Compound	Symmetry	Case	lab value	Theory	Result
rhombohedral Cs$_{2}$ZrI$_{3}$Cl$_{3}$	No. 160	-	-	r2SCAN+rVV10	theoretical density 4.07 g/cm³; E$_{hull}$ (compound itself excluded from the hull) 28 meV per atom; E$_{coh}$ per atom 3.67 eV per atom
orthorhombic CsBi$_{2}$ClF$_{6}$	No. 63	-	-	r2SCAN+rVV10	net spin moment 0.00 Bohr magnetons per atom
tetragonal Li$_{3}$AgTe$_{2}$	No. 115	element: Ag	-	PET-OMAD, harmonic (on a structure that the potential relaxed and DFT didn't)	lowest zone-center optical phonon frequency (MLIP, imaginary shown as negative) 43 cm-1; highest zone-centre mode wavenumber from an ML force field neglecting LO/TO splitting 345 cm-1; minimum phonon frequency over cell-doubling q-points with a machine-learned interatomic potential (negative values denote imaginary frequencies) 19 cm-1; largest imaginary phonon frequency from a machine-learning potential (given as negative, 0 if none) 0 cm-1; maximum phonon frequency (machine-learning potential) 346 cm-1; average vibrational frequency calculated with a machine-learned force field 174 cm-1
orthorhombic Na$_{2}$Si$_{2}$O$_{5}$	No. 37	-	Na2Si2O5 (phase not stated): density = 2.496 g/cm³	r2SCAN+rVV10	theoretical density 2.48 g/cm³; E$_{hull}$ (compound itself excluded from the hull) 22 meV per atom; E$_{coh}$ per atom 5.64 eV per atom
NaCu4As2	R-3m	-	-	r2SCAN+rVV10	current spin polarisation (positive for majority spin) 0.0 %; r.m.s. velocity on the Fermi surface 6.24 10⁵ m/s; lowest plasma frequency ω$_{p}$ along any direction 0.77 eV; ρ × λ 18.9 10⁻¹⁶ Ω m²; ρ × λ (best axis) 12.8 10⁻¹⁶ Ω m²; ρ$_{0λ}$ along the worst transport axis 397.7 10⁻¹⁶ Ω m²
NaAgNb2O6	R3	-	-	r2SCAN	maximum longitudinal piezoelectric stress coefficient 6.32 C/m²; d$_{33}$,max 121.0 pC/N; highest longitudinal piezoelectric g constant 96.6 mV m/N; maximum shear-mode piezoelectric charge coefficient 242.0 pC/N; piezoelectric d coefficient for hydrostatic loading 15.2 pC/N; max. k_t² 38.0 %
enargite-type Cu$_{3}$PSe$_{4}$	-	-	-	r2SCAN	high-frequency relative permittivity 12.55; lowest optical phonon frequency at Γ 48 cm-1; highest zone-centre vibrational frequency including the LO shift 379 cm-1
rhombohedral CdCl$_{2}$	No. 166	-	refractive index = 1.714 (at 589 nm, least principal value)	an independent-particle absorption spectrum (r2SCAN+rVV10, shifted to HSE06's gap)	birefringence (λ = 589 nm) 0.043; refractive index n (λ = 589 nm) 1.88; computed absorption onset offset E$_{onset}$ − E$_{g}$ 0.25 eV
γ'-MoC	-	-	-	time-dependent LDA	energy of the dominant peak in the electron energy-loss spectrum from time-dependent DFT 27.0 eV
orthorhombic Li$_{2}$O$_{2}$	No. 58	-	Li2O2 (P63/mmc): formation enthalpy = -634.3 kJ/mol (298.15 K)	r2SCAN	E$_{form}$ -1.49 eV per atom
rhombohedral Nb$_{2}$In$_{7}$C	No. 166	wavelength: 633, thickness: 10	-	PBEsol	volume-normalized absorption cross-section of a small spherical particle in water, averaged over λ = 400–700 nm 7.9 μm² per μm³; volume-normalized absorption cross-section of a small spherical particle in water, averaged over λ = 700–1350 nm 2.1 μm² per μm³; imaginary part of the interband dielectric function averaged over 800–2500 nm 85.2
orthorhombic Y$_{2}$Se$_{3}$	No. 62	-	-	r2SCAN+rVV10	computed E$_{P}$ at the smallest direct gap 0.00 eV
orthorhombic K$_{2}$Na$_{3}$Au$_{5}$H$_{15}$	No. 69	-	-	r2SCAN with independent particles and HSE06's gap	maximum theoretical power conversion efficiency (PCE) of a solar absorber layer 50 nm thick 24.9 %
monoclinic Co$_{2}$CrO$_{6}$	No. 12	compare: mixture	-	LDA	LDA equilibrium volume 8.84 Å³/atom; energy of formation ΔE$_{f}$ (DFT-LDA) -1.606 eV per atom; LDA max. site moment 1.09 μB
rhombohedral KCON	No. 167	-	-	r2SCAN	net spin moment 0.00 Bohr magnetons per atom
orthorhombic LaYAu	No. 62	-	-	PBEsol	theoretical density 8.50 g/cm³; DOS at E$_{F}$ 1.14 per eV per atom
hexagonal HfCo$_{3}$BeB	No. 187	-	-	r2SCAN	atomic volume 10.5 Å³/atom
LiZr2PTe2	R-3m	-	-	PBEsol	ω$_{ln}$ 15.2 meV; λ × mean-squared phonon energy 136 meV²
orthorhombic TlH$_{2}$SCl	No. 51	-	-	r2SCAN+rVV10	E$_{form}$ -0.54 eV per atom
tetragonal K2 Mo1 O6 Ti1	P4mm, No. 99	-	-	r2SCAN	net spin moment 0.00 Bohr magnetons per atom
orthorhombic RbOH	No. 36	-	-	r2SCAN+rVV10	orientation-averaged dn/dp 11.83 10⁻³ per GPa; maximum stress-optic coefficient 6 per TPa; maximum acousto-optic figure of merit M$_{2}$ for longitudinal waves 4.95 10⁻¹⁵ s³/kg; largest Brillouin scattering figure of merit n⁷p²/ρv 86.4 10⁻⁹ m² s/kg
rhombohedral Ba$_{3}$Ir$_{4}$	No. 166	-	-	r2SCAN	theoretical density 8.77 g/cm³; E$_{coh}$ per atom 5.19 eV per atom; DOS at E$_{F}$ 0.58 per eV per atom
tetragonal SrCaS$_{4}$	No. 97	-	-	HSE06+D3	E$_{form}$ -1.64 eV per atom
trigonal Sr$_{2}$CaH$_{6}$	No. 164	-	-	r2SCAN+rVV10	E$_{form}$ -0.64 eV per atom